DFT results

Calculations on Y2PtPd in Fm-3m with DFT-PBEsol (remark: without LO-TO splitting) yield a highest zone-center phonon of 178 cm⁻¹.
Calculations on ordered In₀.₇₅Ga₀.₂₅P₀.₂₅As₀.₇₅ in Amm2 with DFT-r2SCAN (remark: without LO-TO splitting) yield a highest zone-center phonon of 299 cm⁻¹.
Calculations on CdAg₂SiSeTe₃ in Cm with DFT-r2SCAN yield a formation energy of -0.3 eV per atom.
Calculations on Sc₃N in R3̄c with DFT-r2SCAN (remark: doubtful) yield a resistivity from phonons at 300 K (in the basal plane) of 146.3 μΩ cm, a resistivity from phonons at 300 K (along c) of 58.49 μΩ cm, an electron-phonon coupling constant λ of 0.343 and an electrons' mean free path at 300 K of 2.315 nm.
Calculations on SnMg₂SrSi in I4mm with DFT-r2SCAN yield an elastic constant C44 of 30.86 GPa, a Poisson's ratio (Hill average) of 0.232, a longitudinal speed of sound in a polycrystal of 4.932 km/s, a transverse speed of sound in a polycrystal of 2.914 km/s and an elastic Debye temperature of 327.4 K.
With DFT-r2SCAN, we obtain for NbCoNiAl in F-43m (+2% uniaxial strain along [111], other dimensions held) a magnetic moment of 0.4 μB per atom.
Calculations on γ-GaSe in R3m with SevenNet-l3i5+D3(BJ) (machine-learned potential) (remark: without LO-TO splitting) yield a highest zone-center phonon of 286 cm⁻¹. In experiments on it, the highest zone-centre phonon is 307.4 cm⁻¹ (γ, single crystal, 298 K, A1 mode, Raman scattering).
With SG4, we obtain for K2ScF5 in P4/mmm a volume of 19 Å³ per atom.
Calculations on ZnSiO₃ ilmenite (-0.75% uniaxial strain along [1-100]) with rigid-ion Morse (force field) yield an energy relative to the unstrained cell of 0.387 meV/atom and a uniaxial stress, positive in tension of -1.978 GPa.
With DFT-r2SCAN, we obtain for ordered Ga₀.₅Al₀.₅P₀.₅Sb₀.₅ in Pmm2 (+3% biaxial strain in the (010) plane) (remark: without LO-TO splitting) a highest zone-center phonon of 385 cm⁻¹.
With AM05, we obtain for AuRb₅I₄ in I4/mmm a calculated band gap of 3.1 eV.
Calculations on ReO3-type ZrCaF₆ with GLLB-SC yield a calculated band gap of 11.8 eV.